Calculated properties

[RPBE ΔSCF on r2SCAN+rVV10 geometries] bare W(110) slab, N atom (bonded to 4 W of the surface) of adsorbed atomic N, adsorbed at a surface density of 0.88 × 10¹⁴ per cm² (remark: not checked against measurements): ΔE_B(N 1s) relative to N bound to 3 H in NH₃(g), with the adsorbate-free work function φ added to the Fermi-referenced E_B = -4.06 eV
[PBEsol ΔSCF on r2SCAN+rVV10 geometries] bare C54-TiSi2(001), N atom (bonded to 2 H, and to Si and Ti of the surface) of intact adsorbed NH2, coverage 0.64 per nm² (remark: not checked against measurements; the thin slab distorts; the surface is metastable, as it has a lower form): ΔE_B(N 1s) relative to N bound to 3 H in NH₃(g), with the adsorbate-free work function φ added to the Fermi-referenced E_B = -2.77 eV
[PBEsol ΔSCF on r2SCAN geometries] HfSiO4 (I41/amd), N on O's site next to interstitial H, charge 0, atom: N with 1 H at 1.03 Å, 1 Si at 1.70 Å and 2 Hf at 2.17 to 2.29 Å, part of the defect (remark: such values missed their lab check): N 1s core-level shift with respect to N_O in the -1 charge state = 2.09 eV
[HSE06 ΔSCF on r2SCAN+rVV10 geometries] silanol-terminated SiO₂ (α-cristobalite, (101) face) with 4.9 single ≡Si–OH sites per nm², N atom (in C6H16MoN3; bonded to H and Mo; accepting an H bond from O) of the adsorbed product of the step O-Mo(NtBu)2(NMe2)* → O-Mo(NtBu)(NMe2)(NH)* + Me2C=CH2 (earlier: Mo(NtBu)2(NMe2)2 binds at O-H and loses NMe2 as HNMe2), adsorbed at a surface density of 0.61 × 10¹⁴ per cm² (remark: not checked against measurements; the product may have lower forms): core-level N 1s binding-energy shift (relative to N bonded to C and Mo in gaseous Mo(NtBu)2(NMe2)2) = 0.77 eV
[r2SCAN ΔSCF on r2SCAN+rVV10 geometries] clean (100) surface of silicon with p(2×2) ordering of buckled dimers, N atom (bonded to 3 C, and to Si of the surface) of intact adsorbed NMe3, adsorbed at a surface density of 0.85 × 10¹⁴ per cm² (remark: not checked against measurements): core-level N 1s binding-energy shift (relative to N bonded to 3 C in gaseous NMe3) = 1.60 eV, initial-state part of the N 1s shift (relative to N bonded to 3 C in gaseous NMe3) = 4.01 eV, final-state (screening) part of the N 1s shift (relative to N bonded to 3 C in gaseous NMe3) = -2.41 eV
[HSE06 ΔSCF on r2SCAN geometries] zinc-blende GaAs (F-43m), nitrogen–vacancy defect pair (NAs–VGa), charge -3, atom: N with 3 Ga at 1.92 Å, part of the defect (remark: such values missed their lab check; one k-point can split like atoms by about 0.3 eV): N 1s core-level shift with respect to N_As in the 0 charge state = -1.93 eV
[r2SCAN ΔSCF on HSE06 geometries] slab of GaN with Si₃N₄-covered polar faces, N atom (bonded to 3 Si at 1.74 to 1.78 Å; 2.9 Å from the defect's centre; 4.2 Å into the amorphous Si3N4 from the interface at the Ga face (0001) of GaN) at an N vacancy (charge 0; spin moment 1 μB; 5.1 Å into the amorphous Si3N4 from the interface at the Ga face (0001) of GaN) in a stack (remark: atoms' shifts narrowly missed their lab check; one small model of the interface; the mean of any spin-split line; includes a wider rearrangement of the stack; atoms move off their sites; includes this model's interface dipole): N 1s CLS vs. the mean BE in the defect-free GaN interior = 0.08 eV
[PBEsol ΔSCF on r2SCAN+rVV10 geometries] clean (0001)-oriented α-Al₂O₃ surface, N atom (in C8H24N4Ta; bonded to 2 C and Ta, and to Al of the surface; one of 2 alike) of reacted Ta(NMe2)5 (split into C8H24N4Ta (on Al and O) and C2H6N (on Al)), adsorbed at a surface density of 0.73 × 10¹⁴ per cm² (remark: not checked against measurements; other products may be lower): core-level N 1s binding-energy shift (relative to N bonded to 2 C and Ta in gaseous Ta(NMe2)5, the mean over its unlike such atoms) = 1.44 eV
[PBEsol ΔSCF on r2SCAN+rVV10 geometries] bare Ir(111) slab, N atom (bonded to 3 F, and to Ir of the surface) of intact adsorbed NF3, adsorbed at a surface density of 0.98 × 10¹⁴ per cm² (remark: not checked against measurements; at best metastable, as a reacted form is lower): ΔE_B(N 1s) relative to N bound to 3 F in NF₃(g), with the adsorbate-free work function φ added to the Fermi-referenced E_B = -3.56 eV
[r2SCAN ΔSCF on HSE06 geometries] slab of Al₀.₂₅Ga₀.₇₅N with Si₃N₄-covered polar faces, N atom (bonded to 3 Ga at 1.86 to 1.87 Å; 5.6 Å from the defect's centre; 0.8 Å into the Al0.25Ga0.75N from the interface at the N face (000-1) of Al0.25Ga0.75N) at an N vacancy (charge -1; 1.4 Å into the amorphous Si3N4 from the interface at the N face (000-1) of Al0.25Ga0.75N) in a stack (remark: atoms' shifts narrowly missed their lab check; one small model of the interface; not converged with the cell's size): N 1s CLS vs. the mean BE in the defect-free Al₀.₂₅Ga₀.₇₅N interior = -1.11 eV
[RPBE ΔSCF on r2SCAN+rVV10 geometries] TiN(100) (clean surface), N atom (bonded to 2 C) of intact adsorbed 1,2,4-triazole, adsorbed at a surface density of 0.86 × 10¹⁴ per cm² (remark: not checked against measurements; a charge-transfer final state, so the main line may lie higher): core-level N 1s binding-energy shift (relative to N bonded to 2 C in gaseous triazole, after adding the adsorbate-free surface's work function) = -2.62 eV
[r2SCAN ΔSCF] wurtzite GaN (P63mc), Sn on Ga's site next to a vacancy of N, charge 0, atom: N with 3 Ga at 1.96 to 1.98 Å and 1 Sn at 2.17 Å, 2.2 Å from the defect (remark: such values missed their lab check): E_B(N 1s) − E_B(N 1s, perfect crystal) = 0.11 eV, initial-state component of the nitrogen 1s XPS chemical shift, referenced to the defect-free host = 0.34 eV, final-state contribution to the N 1s core-level shift relative to the perfect crystal = -0.23 eV
[r2SCAN ΔSCF] h-BN (P6₃/mmc), substitutional carbon impurity at the boron site (CB), at the measured lattice, charge +1, atom: N with 1 C at 1.37 Å and 2 B at 1.49 Å, 1.4 Å from the defect (remark: such values missed their lab check): E_B(N 1s) − E_B(N 1s, perfect crystal) = 2.63 eV, initial-state component of the nitrogen 1s XPS chemical shift, referenced to the defect-free host = 2.78 eV, final-state contribution to the N 1s core-level shift relative to the perfect crystal = -0.15 eV
[r2SCAN ΔSCF on r2SCAN+rVV10 geometries] hydroxylated monoclinic HfO2(-111), with 2.3 terminal OH and 2.3 bridging OH per nm², N atom (in C9H24HfN3O3; bonded to 2 C and Hf) of the adsorbed product of the step O-Hf(NEtMe)3* + O3 → O-Hf(NEtMe)2(NMeCHMe-OOOH)* (earlier: Hf(NEtMe)4 binds at O-H and loses NEtMe as HNEtMe), coverage 0.76 per nm² (remark: not checked against measurements; the product may have lower forms): E_B(N 1s) − E_B(N 1s of N bonded to 2 C and one Hf in gaseous TEMAH) = -0.10 eV, initial-state N 1s binding energy shift with respect to N bound to 2 C and Hf in gaseous TEMAH = 0.73 eV, N 1s final-state shift vs. N bonded to 2 C and Hf in TEMAHf vapor = -0.83 eV
[HSE06 ΔSCF on r2SCAN+rVV10 geometries] β-Si₃N₄ (0001) facet functionalized with NH₂ at 6.0/nm² and NH at 6.0/nm², N atom (in Cl4H5HfN3Ta; bonded to H, Ta and Hf) of the adsorbed product of the step Hf-N-H* + TaCl5 → Hf-N-TaCl4* + HCl (earlier: HfCl4 binds at N-H and loses Cl as HCl, then NH3 replaces the grafted group's Cl with NH2, releasing HCl (three times)), adsorbed at a surface density of 0.67 × 10¹⁴ per cm² (remark: not checked against measurements; the product may have lower forms): N 1s chemical shift referenced to the nitrogen atom bonded to 3 H in the free NH₃ molecule = -5.50 eV
[RPBE ΔSCF on r2SCAN+rVV10 geometries] bare Cu(111) slab, N atom (bonded to N and 2 C, and to Cu of the surface) of intact adsorbed Me2NNH2, adsorbed at a surface density of 1.14 × 10¹⁴ per cm² (remark: not checked against measurements; the hole is probably overscreened in this small cell): core-level N 1s binding-energy shift (relative to N bonded to N and 2 C in gaseous Me2NNH2, after adding the adsorbate-free surface's work function) = 0.18 eV
[HSE06 ΔSCF on r2SCAN geometries] bixbyite In₂O₃ (Ia-3), aluminum–nitrogen defect pair (AlIn–NO), charge +1, on the In site with 6 O at 2.13 to 2.23 Å, atom: N with 1 O at 1.60 Å, 1 Al at 1.93 Å and 2 In at 2.30 Å, part of the defect (remark: such values missed their lab check): N 1s core-level shift with respect to N_O in the -1 charge state = 2.83 eV
[PBEsol ΔSCF on r2SCAN+rVV10 geometries] bare Rh(111) slab, N atom (in C2H6N; bonded to 2 C, and to 2 Rh of the surface) of the adsorbed product of the step Hf(NMe2)4 → Hf(NMe2)3* + NMe2*, adsorbed at a surface density of 1.01 × 10¹⁴ per cm² (remark: not checked against measurements; the product may have lower forms): N 1s core-electron binding energy shift (ΔCEBE) from N attached to 2 C and one Hf in an isolated Hf(NMe2)4 molecule after adding the work function of the surface without adsorbate = 0.83 eV
[PBEsol ΔSCF on r2SCAN+rVV10 geometries] Ru(0001), with a full layer of H in fcc hollows, N atom (in C10H31N5Ta, which has no bond to the surface; bonded to 2 C and Ta; N-C 1.44 to 1.45 Å, N-Ta 2.02 Å) of reacted Ta(NMe2)5 (turned into C10H31N5Ta (with H from the slab, with no bond to the surface)), coverage 0.99 per nm² (remark: not checked against measurements; other products may be lower; the hole is probably overscreened in this small cell; a charge-transfer final state, so the main line may lie higher): N 1s core-electron binding energy shift ΔCEBE relative to the mean over non-equivalent N atoms with 2 C and Ta as bonded neighbours in Ta(NMe2)5 vapour, after adding the work function of the surface without the adsorbate = 1.53 eV
[r2SCAN ΔSCF on r2SCAN+rVV10 geometries] bare NiSi(010), in the setting Pnma, whose b is the shortest axis, N atom (in C6H18N3Si; bonded to 2 C and Si, and to Si of the surface) of reacted SiH(NMe2)3 (split into C6H18N3Si (on Si) and H (on Ni)), coverage 0.89 per nm² (remark: not checked against measurements; the thin slab distorts; the surface is metastable, as it has a lower form; other products may be lower): N 1s core-level shift relative to N bonded to 2 C and Si in gas-phase SiH(NMe2)3, with the work function of the adsorbate-free surface added = 1.16 eV, initial-state part of the N 1s shift (relative to N bonded to 2 C and Si in gaseous SiH(NMe2)3, after adding the adsorbate-free surface's work function) = 3.69 eV, final-state (screening) part of the N 1s shift (relative to N bonded to 2 C and Si in gaseous SiH(NMe2)3, after adding the adsorbate-free surface's work function) = -2.53 eV
[HSE06 ΔSCF on r2SCAN+rVV10 geometries] Si0.5Ge0.5(100)-(2×1), with one H on each dimer atom, N atom (in C2H6N; bonded to 2 C, and to Si of the surface) of reacted Sn(NMe2)4 (split into C6H18N3Sn (on Ge) and C2H6N (on Si)), coverage 0.82 per nm² (remark: not checked against measurements; one random arrangement of the alloy; other products may be lower): N 1s core-electron binding energy shift (ΔCEBE) relative to N attached to 2 C and one Sn in gaseous Sn(N(CH3)2)4 = -0.66 eV
[r2SCAN ΔSCF on HSE06 geometries] Si₃N₄-covered Si(111), N atom (bonded to 3 Si at 1.62 to 1.75 Å; 5.5 Å into the amorphous Si3N4 from the interface) in a stack (remark: atoms' shifts narrowly missed their lab check; one small model of the interface): N 1s binding energy shift relative to the average inside the amorphous Si₃N₄ = 0.05 eV
[r2SCAN ΔSCF on HSE06 geometries] a-Al₂O₃/a-Si₃N₄ stack, N atom (bonded to 3 Si at 1.67 to 1.74 Å; 5.7 Å into the amorphous Si3N4 from the interface) in a stack (remark: atoms' shifts narrowly missed their lab check; one small model of the interface): N 1s binding energy shift relative to the average inside the amorphous Si₃N₄ = 0.01 eV
[PBEsol ΔSCF on r2SCAN+rVV10 geometries] MgO(100) (clean surface), N atom (bonded to 2 H and N, and to Mg of the surface; one of 2 alike) of intact adsorbed N2H4, adsorbed at a surface density of 0.71 × 10¹⁴ per cm² (remark: not checked against measurements): BE(N 1s) − BE(N 1s, N bonded to 2 H and N in N₂H₄ gas) = -0.26 eV
[HSE06 ΔSCF] SiO₂-covered Si₃N₄, N atom (bonded to 2 Si at 1.62 Å with an angle of 128°; 3.5 Å from the defect's centre; 3.7 Å into the amorphous Si3N4 from the interface) at an N vacancy (charge -1; 5.8 Å into the amorphous Si3N4 from the interface) in a stack (remark: atoms' shifts narrowly missed their lab check; one small model of the interface): N 1s chemical shift relative to the same atom in the absence of the defect = -2.76 eV
[HSE06 ΔSCF on r2SCAN geometries] HfZrO4 (Pc), N on O's site next to a vacancy of O, polar orthorhombic phase, Hf and Zr in alternate (001) planes, charge -1, on the O site with 2 Hf at 2.12 to 2.24 Å and 2 Zr at 2.15 to 2.26 Å and the O site with 2 Hf at 2.13 to 2.25 Å and 2 Zr at 2.13 to 2.26 Å, atom: N with 2 Hf at 2.08 to 2.13 Å, 2 Zr at 2.11 to 2.23 Å and 3 O at 2.59 to 2.70 Å, part of the defect (remark: such values missed their lab check): N 1s core-level shift with respect to N_O in the -1 charge state = 0.10 eV
[r2SCAN ΔSCF] 2H-AlN, aluminum–nitrogen divacancy (VAl–VN), charge -2, atom: N with 3 Al at 1.78 to 1.80 Å, 2.1 Å from the defect (remark: such values missed their lab check): E_B(N 1s) − E_B(N 1s, perfect crystal) = -2.62 eV, initial-state component of the nitrogen 1s XPS chemical shift, referenced to the defect-free host = -2.49 eV, final-state contribution to the N 1s core-level shift relative to the perfect crystal = -0.13 eV
[PBEsol ΔSCF on HSE06 geometries] Si₂N₂O-covered Si(001), N atom (bonded to 1 H at 1.02 Å and 2 Si at 1.74 to 1.75 Å; 4.6 Å into the amorphous Si2N2O from the interface) in a stack (remark: atoms' shifts narrowly missed their lab check; one small model of the interface): N 1s binding energy shift relative to the average inside the amorphous Si₂N₂O = 0.56 eV, initial-state N 1s CLS (vs. a-Si₂N₂O interior average) = 0.26 eV, final-state (relaxation) component of the N 1s chemical shift referenced to the mean peak position inside the amorphous Si₂N₂O = 0.30 eV
[PBEsol ΔSCF on r2SCAN+rVV10 geometries] bare CoSi2(111), ending in a Si-Co-Si trilayer, N atom (bonded to H and 2 C, and to Si of the surface) of intact adsorbed HNMe2, coverage 0.91 per nm² (remark: not checked against measurements): core-level N 1s binding-energy shift (relative to N bonded to H and 2 C in gaseous HNMe2, after adding the adsorbate-free surface's work function) = 1.05 eV
[r2SCAN ΔSCF on HSE06 geometries] Al₀.₂₅Ga₀.₇₅N coherently grown on (0001)-oriented GaN, N atom (bonded to 1 Al at 1.90 Å and 3 Ga at 1.96 Å; 1.0 Å into the Al0.25Ga0.75N from the interface at the Ga face (0001) of GaN) in a stack (remark: atoms' shifts narrowly missed their lab check; one small model of the interface; the alloy is an ordered stand-in; includes this model's interface dipole): ΔBE(N 1s) vs. the GaN interior mean = 0.01 eV